Calculated properties

SCAN0 predicts that tetragonal Al₂CdTe₄ (P4̄2m) has a volume per atom of 32.2 Å³ per atom. r2SCAN+D3(BJ) gives triclinic C₁₀H₁₂O₈ (P1̄) (at a pressure of 2 GPa) (remark: doubtful) a m_h* (harmonic average over directions) of 4.414 m0. BLYP+D3 predicts that K3Rb3H4Cl2 (C2) has a m_e* of 0.63 m0. PET-OMat-S (machine-learned potential) gives rhombohedral Al₃BN₆Sc₂ (R3) a C44 of 98.63 GPa, a Poisson's ratio ν_H in the Hill approximation of 0.287, a v_L (polycrystal) of 9.361 km s⁻¹, a polycrystalline shear wave velocity of 5.115 km s⁻¹ and a θ_D from elastic constants of 767.3 K.